Computed values

[r²SCAN] Er1 Zn12 (I4/mmm): elastic constant (C11) = 201 GPa, elastic constant (C12) = 38.0 GPa, elastic constant (C13) = 60.5 GPa, elastic constant (C33) = 151 GPa, elastic constant (C44) = 63.8 GPa, elastic constant (C66) = 50.8 GPa
[r2SCAN+rVV10] Pa1 Pu3 Se8 Tl3 (R-3m): field gradient Vzz (Tl) = -5.21 ×10²¹ V/m², field gradient's asymmetry (Tl) = 0.17
[r²SCAN] ordered YMg0.5Zn3.5 (P-4m2): mean Bader basin volume (Y) = 17.1 Å³, mean Bader basin volume (Mg) = 6.8 Å³, mean Bader basin volume (Zn) = 20.5 Å³
[r²SCAN] Ba2Au3Bi (Fmmm): states at the Fermi level = 0.31 per eV per atom
[r2SCAN+U+rVV10] C18H30Ni2O24Zn (C2): mean Bader charge (Zn) = 1.45 e, mean Bader charge (Ni) = 1.42 e, mean Bader charge (H) = 0.53 e, mean Bader charge (C) = 0.56 e, mean Bader charge (O) = -1.26 e
[r²SCAN] Ag1 Au2 Zn1 (Immm): electrons per atom (filled shells, Ag 4d) = 9.9, band centre from the Fermi level (filled shells, Ag 4d) = -4.92 eV, electrons per atom (filled shells, Au 5d) = 9.8, band centre from the Fermi level (filled shells, Au 5d) = -4.74 eV, electrons per atom (filled shells, Zn 3d) = 10, band centre from the Fermi level (filled shells, Zn 3d) = -7.78 eV
[r2SCAN+rVV10] PbCdCl4 (C2/m): nearest neighbours (Cd–Cl) = 2.64 Å, nearest neighbours (Pb–Cl) = 2.89 Å
[r²SCAN] C1 Mg2 S1 Sc6 (Fm-3m): interband ε2 (3 eV) = 9.5, interband ε2 (5 eV) = 7.3
[r²SCAN] Au6 Hf1 Pd5 (Immm): reflectance (450 nm) = 55 %, reflectance (550 nm) = 55 %, reflectance (633 nm) = 60 %, reflectance (650 nm) = 60 %
[r2SCAN+U] Co1 Ni1 O9 P2 Zn1 (Pnma): other spins edge below the valence band top = 0.23 eV, other spins edge above the conduction band bottom = 0.69 eV
[HSE06] Rb3Ce2BiSe6 (C2/m): calculated least direct gap = 3.54 eV
[r2SCAN+U shifted to the HSE06 gap] Cl4 Na2 V1 (Cmmm): refractive index at long wavelengths = 1.64, electronic permittivity = 2.68, refractive index at 589 nm = 1.66, birefringence at long wavelengths = 0.028, birefringence at 589 nm = 0.031, Abbe number = 47